1. GaSiO₂(BO₃) (space group P2₁): DFT (r2SCAN) density 3.92 g/cm^3, E_hull (compound itself excluded from the hull) 57 meV atom⁻¹, crystal binding energy relative to isolated atoms 6.03 eV per atom
2. BaSrY2S5 (space group P4/mmm): DFT (r2SCAN) density 3.62 g/cm^3, E_hull (compound itself excluded from the hull) 230 meV atom⁻¹, crystal binding energy relative to isolated atoms 5.24 eV per atom
3. ZnIn₂SnSb₄ (space group P4̄2c): r2SCAN+rVV10 density 5.69 g/cm^3, E_hull (compound itself excluded from the hull) 5 meV atom⁻¹, crystal binding energy relative to isolated atoms 2.84 eV per atom, DOS(E_F) 0.02 per eV per atom
4. Mn₈B (space group Fm3̄m): DFT (r2SCAN) density 6.43 g/cm^3, E_hull (compound itself excluded from the hull) 116 meV atom⁻¹, crystal binding energy relative to isolated atoms 3.55 eV per atom, DOS(E_F) 0.55 per eV per atom
5. CuMgGe₃N₅ (space group P2₁): DFT (r2SCAN) density 5.47 g/cm^3, E_hull (compound itself excluded from the hull) 75 meV atom⁻¹, crystal binding energy relative to isolated atoms 4.41 eV per atom
6. Mn₂NbAl (space group Fm3̄m): DFT (r2SCAN) density 6.34 g/cm^3, E_hull (compound itself excluded from the hull) -6 meV atom⁻¹, crystal binding energy relative to isolated atoms 4.35 eV per atom, DOS(E_F) 0.73 per eV per atom
7. CsCe(CO₃)₂ (space group C2/c): r2SCAN+rVV10 density 4.30 g/cm^3, E_hull (compound itself excluded from the hull) -41 meV atom⁻¹, crystal binding energy relative to isolated atoms 6.08 eV per atom
8. Ge₃Ir₂Te₃ (space group R3̄): r2SCAN+rVV10 density 9.05 g/cm^3, E_hull (compound itself excluded from the hull) -34 meV atom⁻¹, crystal binding energy relative to isolated atoms 4.75 eV per atom
9. CaMo₂O₆ (space group Pnma), NSP calculation: DFT (r2SCAN) density 4.94 g/cm^3, crystal binding energy relative to isolated atoms 5.82 eV per atom, DOS(E_F) 0.373 per eV per atom
10. CrP2N5 (space group P1): r2SCAN+rVV10 density 3.05 g/cm^3, E_hull (compound itself excluded from the hull) 61 meV atom⁻¹, crystal binding energy relative to isolated atoms 4.84 eV per atom
11. LaCo2Cu3 (space group P6/mmm): DFT (r2SCAN) density 8.30 g/cm^3, E_hull (compound itself excluded from the hull) 163 meV atom⁻¹, crystal binding energy relative to isolated atoms 4.13 eV per atom, DOS(E_F) 0.62 per eV per atom
12. AgF2 (space group I212121): DFT (r2SCAN) density 5.02 g/cm^3, E_hull (compound itself excluded from the hull) 93 meV atom⁻¹, crystal binding energy relative to isolated atoms 2.76 eV per atom; vs observed: AgF2 (Pbca): density = 5.942 g/cm³ (293 K)
13. Ga₄O₃ (space group P2₁/c): DFT (r2SCAN) density 5.16 g/cm^3, E_hull (compound itself excluded from the hull) 23 meV atom⁻¹, crystal binding energy relative to isolated atoms 4.33 eV per atom, DOS(E_F) 0.05 per eV per atom
14. ordered Mg₀.₅Cd₀.₅Sb (space group R3m): r2SCAN+rVV10 density 4.88 g/cm^3, crystal binding energy relative to isolated atoms 2.28 eV per atom, DOS(E_F) 0.192 per eV per atom
15. Ni4O3(OH)2 (space group P-3m1): r2SCAN+U+rVV10 density 5.75 g/cm^3, E_hull (compound itself excluded from the hull) 14 meV atom⁻¹
16. TiIn₂Sn (space group Pmma): DFT (r2SCAN) density 7.20 g/cm^3, E_hull (compound itself excluded from the hull) 30 meV atom⁻¹, crystal binding energy relative to isolated atoms 3.37 eV per atom, DOS(E_F) 0.38 per eV per atom
17. Mg2ZnO3 (space group P-3m1): DFT (r2SCAN) density 4.75 g/cm^3, E_hull (compound itself excluded from the hull) 34 meV atom⁻¹, crystal binding energy relative to isolated atoms 4.73 eV per atom
18. MgSO₃·5H₂O (space group P1): r2SCAN+rVV10 density 1.88 g/cm^3, E_hull (compound itself excluded from the hull) 45 meV atom⁻¹, crystal binding energy relative to isolated atoms 3.86 eV per atom
19. CrVF₇ (space group P1̄): r2SCAN+U+rVV10 density 3.54 g/cm^3, E_hull (compound itself excluded from the hull) 8 meV atom⁻¹
20. TiV₂Si (space group F4̄3m): DFT (r2SCAN) density 5.31 g/cm^3, crystal binding energy relative to isolated atoms 5.11 eV per atom, DOS(E_F) 0.072 per eV per atom
21. FeMoO4 (space group P-421m): r2SCAN+U density 5.49 g/cm^3, E_hull (compound itself excluded from the hull) 12 meV atom⁻¹; vs observed: FeMoO4 (β (MnMoO4 type, monoclinic), C2/m): density = 4.368 g/cm³ (X-ray density)
22. Fe₆CoRh₄Ga (space group Pmmm): DFT (r2SCAN) density 9.41 g/cm^3, crystal binding energy relative to isolated atoms 5.04 eV per atom, DOS(E_F) 0.289 per eV per atom
23. CaCI (space group C2/m): r2SCAN+rVV10 density 3.61 g/cm^3, E_hull (compound itself excluded from the hull) 77 meV atom⁻¹, crystal binding energy relative to isolated atoms 4.76 eV per atom
24. Al₃C (space group P3̄): DFT (r2SCAN) density 2.80 g/cm^3, E_hull (compound itself excluded from the hull) 90 meV atom⁻¹, crystal binding energy relative to isolated atoms 4.64 eV per atom, DOS(E_F) 0.18 per eV per atom
25. HfAl₄GeSb (space group Amm2): DFT (r2SCAN) density 5.41 g/cm^3, E_hull (compound itself excluded from the hull) 57 meV atom⁻¹, crystal binding energy relative to isolated atoms 4.15 eV per atom, DOS(E_F) 0.20 per eV per atom
26. Ca₂RuSbO₇ (space group Imma): DFT (r2SCAN) density 5.05 g/cm^3, E_hull (compound itself excluded from the hull) 21 meV atom⁻¹, crystal binding energy relative to isolated atoms 5.14 eV per atom
27. TiSbO2 (space group C2221): r2SCAN+U+rVV10 density 5.29 g/cm^3, E_hull (compound itself excluded from the hull) 61 meV atom⁻¹, DOS(E_F) 0.02 per eV per atom
28. SrO2 (space group C2): DFT (r2SCAN) density 4.31 g/cm^3, crystal binding energy relative to isolated atoms 4.35 eV per atom; vs observed: SrO2 (tetragonal, I4/mmm): density = 4.78 g/cm³ (298 K)
29. MnFe₅Pt₂ (space group P4̄m2): DFT (r2SCAN) density 11.27 g/cm^3, E_hull (compound itself excluded from the hull) 107 meV atom⁻¹, crystal binding energy relative to isolated atoms 4.94 eV per atom, DOS(E_F) 0.47 per eV per atom
30. BeIn₂O₄ (space group Pnma), NSP calculation: r2SCAN+U density 6.33 g/cm^3
31. CoNi3Ge2 (space group P-3m1): DFT (r2SCAN) density 9.09 g/cm^3, E_hull (compound itself excluded from the hull) 61 meV atom⁻¹, crystal binding energy relative to isolated atoms 4.57 eV per atom, DOS(E_F) 0.45 per eV per atom
32. Sc₇Pd₃H₈ (space group P4/mmm): DFT (r2SCAN) density 4.97 g/cm^3, E_hull (compound itself excluded from the hull) 10 meV atom⁻¹, crystal binding energy relative to isolated atoms 4.08 eV per atom, DOS(E_F) 0.39 per eV per atom